Simulation summary

Sn<sub>3</sub>Ge<sub>3</sub>Se<sub>2</sub>S<sub>2</sub>Te<sub>2</sub> (Cm, #8) by HSE06 (remark: doubtful: it includes the strain energy of another functional's geometry) => energy relative to the composition-weighted average of Sn<sub>3</sub>Ge<sub>3</sub>Se<sub>4</sub>Te<sub>2</sub> and Sn<sub>3</sub>Ge<sub>3</sub>S<sub>4</sub>Te<sub>2</sub> in their Cm forms 3.051 meV per atom
Sn<sub>3</sub>Ge<sub>3</sub>Se<sub>3</sub>STe<sub>2</sub> (Cm, #8) by PBEsol => energy relative to the composition-weighted average of Sn<sub>3</sub>Ge<sub>3</sub>Se<sub>4</sub>Te<sub>2</sub> and Sn<sub>3</sub>Ge<sub>3</sub>S<sub>4</sub>Te<sub>2</sub> in their Cm forms -1.222 meV per atom